First-principles data

Within LAK on r2SCAN geometries, a Ga atom (bonded to 4 O; 3.80 Å from the defect) at an O vacancy holding two H (charge +2; as one H on metal and a hydroxyl; the missing O was bonded to 2 In and 2 Ga; nearest metals Ga at 1.8 Å, In at 2.0 Å, Ga at 2.4 Å, In at 2.6 Å and In at 3.7 Å) in InGaZnO$_4$ quenched into the amorphous state at 270 K ps⁻¹ (remark: such values missed their lab check; a learned potential made the glass) is found to have a ⁷¹Ga quadrupolar coupling constant C_Q of -14.7 MHz.